DFT results

InN [P6$_{3}$mc, hexagonal], Frank-Shockley partial with b = 1/6⟨20-23⟩, b = 1/6⟨2-203⟩, line direction ⟨11-20⟩, stacking fault on (0001), lowest-energy core structure found, dislocation dipole array with core separation 15 Å; r2SCAN (remark: the same calculation in HSE06 missed its lab check; the cell has little or no gap, so it may not be converged; bands overlap or are partly filled); highest occupied electronic state of the two cores, referenced to the bulk valence band edge (bulk E$_{g}$ = 0.08 eV): 0.95 eV; lowest unoccupied level relative to the bulk VBM (over both cores, bulk band gap 0.08 eV): 1.00 eV
SiO$_{2}$/4H-SiC stack with (0001) and (000-1) interfaces, Si atom (bonded to 4 O at 1.53 to 1.69 Å; 1.5 Å from the defect's centre; 3.7 Å into the amorphous SiO2 from the interface at the Si face (0001) of 4H-SiC) at an O dangling bond (backed by one Si) (charge -1; 3.4 Å into the amorphous SiO2 from the interface at the Si face (0001) of 4H-SiC) in a stack; PBEsol ΔSCF on HSE06 geometries (remark: atoms' shifts narrowly missed their lab check; one small model of the interface; the frozen core made Si's shifts 12% too large in test molecules); Si 2p binding energy shift with respect to the same atom without the defect: -2.31 eV; initial-state Si 2p binding energy shift relative to the same atom in the defect-free structure: -2.23 eV; ΔE$_{B}$^final(Si 2p), screening term only, vs. the same atom without the defect: -0.08 eV
isolated neutral Cr–Ge diatomic system, lowest electronic state found, classical scattering, repulsive part of the potential, Ge projectile on a stationary Cr target, lab-frame energy; scalar-relativistic r2SCAN (remark: not checked against measurements); elastic stopping cross section at 240 eV: 427 eV Å²; elastic stopping cross section at 719 eV: 781 eV Å²; elastic stopping cross section at 2397 eV: 1320 eV Å²; elastic stopping cross section at 7191 eV: 2030 eV Å²
(0001)-oriented WZ AlN between two shorted LaNiO$_{3}$(001) electrodes terminated by NiO$_{2}$ planes, 8 cation planes thick, cubic perovskite LaNiO3 strained to fit the film, single domain, at the interface that the polarization points toward; r2SCAN+rVV10 (remark: not checked against measurements; an electrode reconstructed; an interface reacted); 2D density of Al(film)···O(electrode) close contacts: 12.0 per nm²; shortest contact distance between film Al and electrode O atoms: 1.81 Å; average length of interfacial contacts between Al atoms of the film and O atoms of the electrode: 1.84 Å; 2D density of Al(film)···Ni(electrode) close contacts: 14.4 per nm²; shortest contact distance between film Al and electrode Ni atoms: 2.47 Å; average length of interfacial contacts between Al atoms of the film and Ni atoms of the electrode: 2.62 Å
oxidative attack of aqueous H$_{2}$SO$_{5}$ on the Si–C bond of the Si(OH)$_{3}$-CH$_{3}$ cluster used to model a low-κ organosilicate, 3 additional explicit water molecules, 1 M preassociated etchant, stepwise oxidation; ωB97M-V/SMD//B3LYP-D4 (remark: this method missed its lab check; probably too high, as this functional overestimates saddles with a long O-O bond); electronic energy of the second transition state relative to the separated reactants (C-O forms, Si-C breaks, O-O breaks and 2 H transfers): 96.9 kJ/mol
β-Si$_{3}$N$_{4}$, Hf$_{\mathrm{Si}}$-Mg$_{\mathrm{Si}}$, charge 0, C1 symmetry, local vibrational mode: the 3rd highest of 4, mostly of atoms other than the defect's Mg, in a phonon gap; r2SCAN; fraction of the mode's kinetic energy on one N atom 1.92 Å from the defect Mg atom: 0.64; proportion of the vibrational mode's kinetic energy localised on the magnesium of the defect: 0.07; kinetic energy fraction of the mode localized on a Si atom near the defect: 0.06; kinetic energy fraction of the mode localized on a Hf atom near the defect: 0.04; kinetic energy fraction of the mode localized on a N atom near the defect: 0.03
gas-phase dissociation WOCl4(OMe2) → WOCl3(OMe2) + Cl; PBE0-D3(BJ)//ωB97X-D3(BJ) (remark: not checked against measurements); bond dissociation energy at 0 K: 2.63 eV
gas-phase dissociation Fe(CO)3(NMe3)⁻ → Fe(CO)2(NMe3)⁻ + CO; ωB97M-V//ωB97X-D3(BJ) (remark: not checked against measurements; the double hybrid and the other functionals disagree; spin-contaminated; a ground state's spin is unsure); fragmentation energy at 0 K: 1.98 eV
pristine (001) facet of monoclinic-phase WO$_{3}$, ordered monolayer of the carboxylic acid C12H24O2 (R-COOH → RCOO* + H*, R = undecyl, H* on a surface anion), 3.69 molecules/nm², 2 per cell; rev-vdW-DF2 (remark: protons moved, so the layer isn't quite the equation's product); N$_{gauche}$ in the tails: 0 per cell; ⟨N$_{bonds}$⟩ (molecule–surface): 1 per molecule; mean bonding distance between oxygen in the molecule and tungsten in the surface: 2.24 Å
oxygen vacancy in amorphous mixed In–Zn oxide, metal ratio In:Zn = 5:1, structure 2, 174 atoms per cell; DD-PBE0 + transition-state theory with r2SCAN prefactors (remark: a learned potential made the glass; not checked against measurements); effective activation energy of defect diffusion, charge state +2, 100 to 400 °C: 0.92 eV; log10 of the Arrhenius prefactor of the diffusivity in cm²/s for charge +2 between 100 and 400 °C: -2.9
Al$_{2}$O$_{3}$ in the amorphous state, reaction Al-O + CH3OH → Al-OCH3 + H-O of one molecule with one Al-O bond, lowest identified by screening such bonds; r2SCAN on r2SCAN+rVV10 geometries (remark: barely checked against measurements; a learned potential made the glass; probably about 0.2 eV too low, to judge by coupled cluster on molecules; the search is unsure in glasses with a metal; the molecule may have easier ways to react; the attacked bond doesn't fully break; a higher saddle may lie on the way); transition-state energy relative to the gas-phase molecule and pristine glass: 1.59 eV
reaction Ru(EtCp)(dmpd)(g) + 28 N2O(g) → Ru(s) + 14 CO2(g) + 10 H2(g) + 28 N2(g), dmpd: 2,4-dimethylpentadienyl; optB88-vdW//rev-vdW-DF2 (remark: this method missed its lab check, putting depositions too far uphill); ΔE$_{rxn}$ (electronic): -64.81 eV; ΔG at 200 °C with each gas at 1 bar: -83.15 eV; ΔG at 300 °C with each gas at 1 bar: -86.34 eV; ΔG at 400 °C with each gas at 1 bar: -89.60 eV
protonolysis reaction Al(CH$_{3}$)$_{2}$Cl(g) + HCOOH(g) → Al(HCOO)(CH$_{3}$)$_{2}$(g) + HCl(g); ωB97X-D3(BJ); reacting Al-Cl bond length in reactant 1: 2.11 Å; MBO(Al–Cl) for the reacting bond in the first reactant: 1.14; q(Al) (Hirshfeld, reactant 1): 0.58 e; r(H-O) for the reacting bond of reactant 2: 0.97 Å; MBO(H–O) for the reacting bond in the second reactant: 0.95
gas-phase ion-pair formation e⁻ + GaHEt2 → GaEt2⁺ + H⁻ + e⁻; B2GP-PLYP-D3(BJ)//ωB97X-D3(BJ) (remark: not checked against measurements); thermochemical threshold at 0 K: 8.54 eV
Al in place of Hf at the 180° domain wall on (010) in polar orthorhombic (Pca21) Hf0.5Zr0.5O2, with the tetragonal pattern kept and the polar layers in register, cations ordered in planes that alternate along c, at +1% biaxial strain across the polar axis, charge -1, defect at (0, 0, 0) of the non-polar parent's cell, one defect per 53 Å² of wall; LDA on r2SCAN+rVV10 geometries (remark: not checked against measurements; uncorrected for its images' field, which can attract the wall); absolute difference in defect energy between the two domains: 0.001 eV
amorphous InGaZnO4 of low density (5.53 g/cm³), Zn atom (bonded to 4 O and 1 H; to 5 O without the defect; 1.84 Å from the defect) at an O vacancy holding one H (charge -1; as H on metal; the missing O was bonded to 1 In, 1 Ga and 1 Zn; nearest metals Ga at 1.8 Å, Zn at 1.9 Å, In at 2.6 Å, Ga at 2.8 Å and Ga at 3.4 Å); r2SCAN (remark: such values missed their lab check; a learned potential made the glass; metals trap two of the electrons, and in HSE06 such forms are almost never as stable as charge +1); ⁶⁷Zn NQCC (C_Q): 23.3 MHz; η$_{Q}$: 0.28
gaseous Ti(CF3)Cl3, name: trichloro(trifluoromethyl)titanium; B2GP-PLYP-D3(BJ)//ωB97X-D3(BJ) (remark: not checked against measurements); ionization energy without geometry relaxation: 11.13 eV; adiabatic ionization energy (rearranged cation): 10.16 eV; vertical EA: 2.34 eV; adiabatic electron affinity: 2.92 eV; anion VDE: 3.35 eV
α-quartz SiO2(0001) with 9.7 geminal silanols per nm², etch step (*O)2SiF2 + HCOOH(g) → (*O)SiF2(OCHO) + *OH (HCOOH breaking the Si-O back bond), 1.44 nm² cell; transition-state theory on rev-vdW-DF2//r2SCAN+rVV10 (remark: r2SCAN+rVV10 missed its lab check on barriers); lg(r/s⁻¹) per free surface site at 25 °C, starting from the gas at a pressure of 1 Torr: -21.0; lg(r/s⁻¹) per free surface site at 250 °C, starting from the gas at a pressure of 1 Torr: -12.2; lg(r/s⁻¹) per free surface site at 600 °C, starting from the gas at a pressure of 1 Torr: -7.5; log10 of the kinetic constant in s⁻¹ for the adsorbed molecule passing over the barrier at 25 °C: -19.8; log10 of the kinetic constant in s⁻¹ for the adsorbed molecule passing over the barrier at 250 °C: -6.5; log10 of the kinetic constant in s⁻¹ for the adsorbed molecule passing over the barrier at 600 °C: 0.6
gas-phase dissociative electron attachment e⁻ + AsH2(NHtBu) → AsH2 + NHtBu⁻; r2SCAN-D4//ωB97X-D3(BJ) (remark: not checked against measurements); thermochemical threshold at 0 K: 1.65 eV
polar dissociation of an isolated NbCl$_{4}$(NCO) molecule to NbCl$_{4}$⁺ and NCO⁻ by electron impact; ωB97M-V//ωB97X-D3(BJ) (remark: not checked against measurements); thermochemical threshold at 0 K: 7.41 eV
a-SiO$_{2}$ with OH:Si = 1:6 (Si$_{36}$O$_{75}$H$_{6}$ cell), reaction Si-OH + H2 → Si-H + H2O of one molecule with one Si-OH bond, at one 1.62 Å bond picked as typical, with the attacked Si bonded to 4 O, and the leaving O to 1 H and 1 Si at an angle of 116° to the bond, in the product; r2SCAN+rVV10 (remark: the glass is a bond-switching model); attacked-Si Bader charge: 3.13 e; Bader charge of the molecule's attacking hydrogen: -0.65 e
W(110) (clean surface), reaction [C2H3O2]* + MoO2Cl2 → Cl* + [C2H3O2]MoO2Cl* at a full inhibitor layer of acetic acid (bound by AcOH → C2H3O2* + ½ H2; 7.4 per nm²), less one molecule per cell,, in-plane cell area 1.48 nm², pressure of the gas 10 Pa; transition-state theory on rev-vdW-DF2//r2SCAN+rVV10 (remark: not checked against measurements; from a constrained structure, not a true saddle; the product can fall back, so it assumes a further step that takes 1 s; with estimated vibrations); lg(r$_{net}$ / s⁻¹) per site, competing pathways excluded, T = 250 °C: -14.4; lg(r$_{net}$ / s⁻¹) per site, competing pathways excluded, T = 400 °C: -14.4; lg(r$_{net}$ / s⁻¹) per site, competing pathways excluded, T = 550 °C: -14.3
O-site F in amorphous In-Ga mixed oxide ([In]:[Ga] = 3:1), on a threefold O site with In neighbors at 2.06, 2.07 and 2.10 Å in the pristine host, Fermi energy at the conduction band edge, with respect to ½F$_{2}$ and ½O$_{2}$; HSE06 (remark: a learned potential made the glass; not checked against measurements; one site in one model); E$_{f}$ (q = +1): -1.52 eV
4H-SiC, V$_{\mathrm{Si}}$-H$_{\mathrm{i}}$, 4H polytype, charge -3, Cs symmetry, local vibrational mode: the 2nd highest of 3 found about its light atoms, a bend or wag of H across its bond to C; r2SCAN (remark: further local modes may be missing); ω$_{harm}$: 1033 cm^-1; harmonic LVM frequency ω with ¹³C instead of ¹²C at one C neighbor 1.10 Å from the defect H atom: 1025 cm^-1
bond scission of adsorbed CHCHC that gives CHC* and CH* on Si-terminated WSi$_{2}$(112) with the tetragonal crystal structure; rev-vdW-DF2 (remark: this method missed its lab check; a much lower path may exist); activation energy from the adsorbed reactant: 2.28 eV
m-ZrO$_{2}$, Al$_{\mathrm{Zr}}$, total magnetization (μB): 1 for q = 0, 0 for q = -1; HISS (remark: the same atoms are lower as another defect; the carrier changes its orbital on the way; such barriers missed their lab check, and real ones can be far lower); classical electron capture barrier at charge 0 from the configuration coordinate diagram: 2.17 eV; E$_{b}$ (Marcus), electron capture, q = 0: 1.44 eV
Y-substituted Al$_{0.75}$Sc$_{0.25}$N in the layered hexagonal phase, kept flat, with Y at 8.33% cation-site occupancy, no applied stress, one SQS realization with cell contents Al$_{32}$Sc$_{12}$Y$_{4}$N$_{48}$; LDA (remark: not checked against measurements); energy relative to the wurtzite phase: 79.0 meV per formula unit
the aqueous conversion of [Hf(HO2)(OH)3(H2O)2] (distorted pentagonal bipyramidal, singlet, ligand bound by 1 O and 1 OH, protonated at coordinated O) to [Hf(O2)(OH)2(H2O)3] (pentagonal bipyramidal, singlet, ligand bound by 2 O), balanced by liquid water; ligand, in any protonation state: peroxide; r2SCAN-D4/SMD//B3LYP-D4 with no outer waters (remark: not checked against measurements); standard free energy change ΔG° at 25 °C: -7.6 kJ/mol
Si(100)-(2×1) slab with one OH at the same end of every dimer in a row and one H at the opposite end, adsorbed product of the step O-H* + Hf(NEtMe)4 → O-Hf(NEtMe)3* + HNEtMe, θ = 0.85 nm⁻²; r2SCAN on r2SCAN+rVV10 geometries (remark: the product may have lower forms); E$_{vac}$(with adsorbate) − E$_{vac}$(without adsorbate): -0.49 eV
amorphous HfO$_{2}$ surface with an OH density of 6.7 nm⁻², reaction O-H* + HfCp2Me2 → O-Hf(C5H5)2Me* + CH4 (HfCp2Me2 = bis(cyclopentadienyl)dimethylhafnium) at a full inhibitor layer of bis(dimethylamino)dimethylsilane (bound by SiMe2(NMe2)2 + H* → SiC4H12N* + C2H7N; 1.7 per nm²), in-plane cell area 1.19 nm², pressure of the gas 10 Pa; transition-state theory on r2SCAN+rVV10 (remark: not checked against measurements; one patch of a glass that a learned potential made; with estimated vibrations); Arrhenius E$_{a}$ of the reaction from the adsorbed state at 250 °C: 2.01 eV; lg(A/s⁻¹) for the forward reaction of the adsorbed reactant, T = 250 °C: 11.3; log10 of the first-order rate constant for reaction of the adsorbed species, in s⁻¹, at 250 °C: -8.1; log10 of the reverse rate constant in s⁻¹ at 250 °C: -8.2; lg of the reactive collision probability at the surface at 250 °C: -21.0
the gas-phase dissociative electron attachment e⁻ + TaOCl → TaCl⁻ + O; B2GP-PLYP-D3(BJ)//ωB97X-D3(BJ) (remark: not checked against measurements; a ground state's spin is unsure; lacks the spin-orbit correction); thermochemical threshold at 0 K: 7.22 eV
InMe3 adsorbed on bare C54-TiSi2(001), coverage 0.64 per nm², reacted: split into InC2H6 (on Si and Ti) and CH3 (on Si), 1 In-C bond opened; optB88-vdW (remark: not checked against measurements; the thin slab distorts; the surface is metastable, as it has a lower form; other products may be lower); reactive adsorption energy relative to the gas-phase molecule (negative = exothermic): -2.34 eV